First-principles data

[r2SCAN+rVV10] KBaSb (Pnma): cell volume per atom = 40 Å³/atom
[r2SCAN+U] Fe4Al3CrO12 (R3), substrate: sapphire(0001): film strain on (0001) sapphire in the best-matching simple epitaxial relationship = 3.8 %, misfit strain for the best symmetry-preserving match to sapphire(0001) = 3.8 %, in-plane strain ε at the optimal simple symmetry-retaining epitaxial match with sapphire(0001) = 3.8 %, minimal coincident interface area (MCIA) with sapphire(0001) within 2% strain = 235 Å², strain energy on sapphire(0001) = 41.6 meV per atom